{"compound": "bare Pt(111) vs. a-SiO2 (4.1 OH/nm²)", "system": "initial uptake of (benzene)(1,3-cyclohexadiene)ruthenium with no inhibitor, precursor gas at 10 Pa", "method": "transition-state theory on rev-vdW-DF2//r2SCAN+rVV10 (no better than guessing on published processes)", "remark": "this method missed its lab check on sticking probabilities; first steps on ideal surfaces, not a film's selectivity; one patch of a glass that a learned potential made; the limits are for a further step that takes 1 s or no time; the slab has a lower form; this approach missed its lab check on selectivity; uptake on SiO2 may be too low", "lower bound on the base-10 logarithm of the uptake rate on Pt(111) relative to SiO2 at 150 °C": 2.7, "lower bound on the base-10 logarithm of the uptake rate on Pt(111) relative to SiO2 at 250 °C": 3.2, "lower bound on the base-10 logarithm of the uptake rate on Pt(111) relative to SiO2 at 350 °C": 3.5, "upper limit of log10(R_Pt(111)/R_SiO2) for uptake at 150 °C": 6.0, "upper limit of log10(R_Pt(111)/R_SiO2) for uptake at 250 °C": 8.6, "upper limit of log10(R_Pt(111)/R_SiO2) for uptake at 350 °C": 10.2}
{"compound": "CHC adsorbed on the Al/Rh-terminated RhAl(110) surface", "method": "r2SCAN+rVV10//rev-vdW-DF2", "remark": "the same calculation in rev-vdW-DF2 missed its lab check", "formation energy ΔEf with respect to gaseous CH4 and H2 [eV]": 3.29}
{"compound": "Al/F co-substituted rutile TiO2 (1 Ti-site Al and 1 O-site F per 8 f.u.)", "system": "lowest in energy of the configurations sampled, (110) film fully strained on RuO2, Cm structure, undistorted rutile axes a ≤ b, monodomain at 0 K with strain held fixed", "method": "GGA-PBEsol", "remark": "the same calculation in r2SCAN+rVV10 missed its lab check; the cell is polar, so this may be a frozen ferroelectric's response; undoped rutile TiO2 comes out much too soft", "static relative permittivity εr (lowest principal value)": 67.9, "intermediate principal static dielectric constant": 79.9, "ε_static (largest eigenvalue)": 187}
{"compound": "reaction Ta(N(CH3)2)(NH2)* + H* → Ta(NH2)* + HN(CH3)2* on N-terminated ε-TaN(10-11)", "method": "RPBE//rev-vdW-DF2", "activation barrier from reactants adsorbed at infinite separation [eV]": 2.25}
{"compound": "bare TiN(100)", "system": "reaction RuO4 → RuO3* + O* at a full inhibitor layer of butylphosphonic acid (bound by BuPO3H2 → PC4H10O3* + ½ H2; 5.6 per nm²), less one molecule per cell,, 1.78 nm² cell", "method": "rev-vdW-DF2//r2SCAN+rVV10", "remark": "not checked against measurements; a surface atom is drawn up, over an unknown barrier; from a constrained structure, not a true saddle; its electronic state is in doubt", "transition-state energy relative to the separated reactants [eV]": -2.00, "ΔE‡ shift of the TS level by the inhibitor (inhibited − uninhibited, best site on each) [eV]": 3.61}
{"compound": "Lu3Ni8Al", "space_group": "P6_3/mmc", "system": "relaxed using the r2SCAN functional", "method": "GGA-PBEsol", "average Fermi velocity [×10⁵ m/s]": 2.03}
{"compound": "gaseous MgF(OH)", "system": "name: fluoro(hydroxo)magnesium", "method": "CCSD(T)//ωB97X-D3(BJ)", "remark": "not checked against measurements", "vertical ionisation energy (VIE) [eV]": 11.36, "first adiabatic ionization energy [eV]": 10.88, "EA_vert [eV]": 0.14, "EA_ad [eV]": 0.47, "anion VDE [eV]": 1.08}
{"compound": "bare Ru(0001)", "system": "reaction RuO4 → RuO3* + O* at a full inhibitor layer of acetic acid (bound by AcOH → C2H3O2* + ½ H2; 7.6 per nm²), 1.57 nm² cell, gas at 10 Pa", "method": "transition-state theory on r2SCAN+rVV10", "remark": "not checked against measurements; each molecule is taken to wait as the bound ion; no saddle was found; the adsorbed precursor is ionized, so this holds only at about one per cell; the inhibitors move aside, over an unknown barrier; the product can fall back, so it assumes a further step that takes 1 s; the products lie above the transition state; with estimated vibrations", "log10 of the net turnover frequency in s⁻¹ at 150 °C, neglecting competing reactions": -11.2, "log10 of the net turnover frequency in s⁻¹ at 250 °C, neglecting competing reactions": -10.5, "log10 of the net turnover frequency in s⁻¹ at 350 °C, neglecting competing reactions": -10.9}
{"compound": "Bi-doped m-HfO2 (P21/c), 12.5 cat% Bi, with 3.12% compensating O vacancies", "system": "unstressed, disorder represented by a single Hf28Bi4O62 quasirandom cell", "method": "r2SCAN+rVV10", "mean atomic charge of Bi from Bader analysis [e]": 1.97, "mean atomic charge of Hf from Bader analysis [e]": 2.72, "mean atomic charge of O from Bader analysis [e]": -1.36}
{"compound": "(-111) face of bare monoclinic HfO2", "system": "ordered monolayer of the carboxylic acid C5H10O2 (R-COOH → RCOO* + H*, R = butyl, H* on a surface anion), 4.58 molecules/nm², 2 per cell", "method": "optB88-vdW on rev-vdW-DF2 geometries", "remark": "not checked against measurements", "monolayer formation energy per molecule from the uncoated substrate and the vapor (negative values favorable) [eV]": -2.53}
{"compound": "amorphous mixed oxide of indium, gallium and zinc in the atomic proportions 3:1:1", "system": "O atom (bonded to 4 In; 2.85 Å from the defect) at an O vacancy holding one H (charge +1; as H on metal; the missing O was bonded to 3 In; nearest metals In at 2.0 Å, In at 2.1 Å, In at 2.2 Å, In at 3.2 Å and Ga at 3.6 Å)", "method": "r²SCAN", "remark": "such values missed their lab check; a learned potential made the glass", "¹⁷O quadrupole coupling constant (C_Q) [MHz]": 2.18, "η (EFG)": 0.59}
{"compound": "Pt(110) surface", "space_group": "Fm-3m", "system": "relaxed 1×1 slab, 15.3 Å thick, cleaved across a 1.39 Å interlayer gap", "method": "r²SCAN", "remark": "a lower, probably false magnetic state was set aside", "electron work function [eV]": 5.34, "experiment": "work function = 5.84 eV (single crystal, (110) face, field emission)"}
{"compound": "amorphous-phase HfSiO4", "system": "one Kr atom", "method": "transition-state theory on r2SCAN+rVV10", "remark": "not checked against measurements; a learned potential made the glass; uncertain by an order of magnitude or more; a real film may be far more permeable; in some cells the top is approximate, as no saddle converged", "lg P at 25 °C (permeability P in mol/(m·s·Pa), dilute permeant, median over 5 cells)": -59.6, "lg P at 200 °C (permeability P in mol/(m·s·Pa), dilute permeant, median over 5 cells)": -42.9, "lg P at 400 °C (permeability P in mol/(m·s·Pa), dilute permeant, median over 5 cells)": -34.4, "lg P at 900 °C (permeability P in mol/(m·s·Pa), dilute permeant, median over 5 cells)": -25.8}
{"compound": "gas-phase reaction MoO2F2 + NH3 → MoO2F(NH2) + HF", "method": "PBE0-D3(BJ)", "size of the imaginary frequency along the reaction coordinate at the transition state [cm-1]": 205, "breaking N-H bond length in the transition state [Å]": 1.450, "breaking Mo-F bond length in the transition state [Å]": 2.392, "F-H distance of the forming bond at the TS [Å]": 1.028, "Mo-N distance of the forming bond at the TS [Å]": 2.057}
{"compound": "non-crystalline In-Ga oxide of metal composition In:Ga = 3:1", "system": "O atom (bonded to 4 In at 2.13 to 2.19 Å), quenched, defect-free, sample ID 3", "method": "r2SCAN with semicore states", "remark": "such values missed their lab check; a learned potential made the glass", "¹⁷O quadrupole coupling constant (C_Q) [MHz]": -1.43}
{"compound": "the second transition state in the aqueous cleavage of the Si-O bond of Si(OH)F2-OSiH3 (a cluster model of SiO2) by F⁻", "system": "no further explicit waters, etchant at 1 mol/L, associative path; at this point: Si-O breaks and H transfer", "method": "ωB97M-V/SMD//B3LYP-D4", "Wiberg bond index (WBI) for the Si-O bond to the departing group": 0.13, "IAO atomic charge at the Si centre [e]": 2.09, "leaving-oxygen IAO charge [e]": -1.12}